Simulation summary

DFT (PBEsol) run on Ac2SbTe in #141 finished: cell volume per atom = 37 Å3/atom